| crystal | space group | method | 44 component of the elastic stiffness tensor in Voigt notation [GPa] | 55 component of the elastic stiffness tensor in Voigt notation [GPa] | 66 component of the elastic stiffness tensor in Voigt notation [GPa] |
|---|---|---|---|---|---|
| Y3Pt4In4 | Immm | r2SCAN | 28.7 | 29.8 | 63.0 |
| Ru6Zr5Sb | Immm, no. 71 | r2SCAN | 79.1 | 90.2 | 78.1 |